DFT results

formula & case & method & remark & mean Bader charge on the bonded Si neighbors before the kick [e] \\
\hline
H-terminated Si$_{0.5}$Ge$_{0.5}$(100)-(2×1) (one H per dimer atom) & recoil ejection of H from the surface, PKA: H with 1 H–Si bond to the surface, depth from topmost atom: 0.08 Å, direction: outward normal, cell: 1.22 nm², temperature: 0 K & DFT-r2SCAN & Bader's method divides the host's own bonds unreliably & 0.91 \\
p(2×2)-reconstructed Si(100) slab (initially adsorbate-free, tilted dimers) with HCl added at an areal density of 5.1 nm⁻² & recoil ejection of H from the surface, PKA: H with 1 H–Si bond to the surface, depth from topmost atom: 0.81 Å, direction: outward normal, cell: 1.18 nm², temperature: 0 K & DFT-r2SCAN & Bader's method divides the host's own bonds unreliably & 1.39 \\